1. gaseous CF3OCF=CF2, name: perfluoro(methyl vinyl ether): binary-encounter-Bethe (BEB) theory on Hartree-Fock orbitals with an ωB97M-V threshold (remark: not checked against measurements) rate coefficient for ionization by electron impact (Maxwell–Boltzmann distribution, k_BT_e = 2 eV) 6.6e-17 m³/s, rate coefficient for ionization by electron impact (Maxwell–Boltzmann distribution, k_BT_e = 3 eV) 5.9e-16 m³/s, rate coefficient for ionization by electron impact (Maxwell–Boltzmann distribution, k_BT_e = 5 eV) 5e-15 m³/s, rate coefficient for ionization by electron impact (Maxwell–Boltzmann distribution, k_BT_e = 10 eV) 3.8e-14 m³/s
2. C14 Be2W, crystal structure from r2SCAN: LAK + Boltzmann transport with a constant relaxation time (remark: the same calculation in r2SCAN missed its lab check on Hall coefficients for a constant mean free path; the mean Hall coefficient's sign depends on the scattering that is assumed) low-field Hall coefficient R_0 for H ∥ a at T = 295 K 0.824 ×10⁻¹⁰ m³/C, 295 K low-field ordinary Hall coefficient (B along c, electrons negative, holes positive) 1.83 ×10⁻¹⁰ m³/C, ordinary Hall effect (OHE) coefficient averaged over orientations at 295 K (weak field, negative for electrons) 1.16 ×10⁻¹⁰ m³/C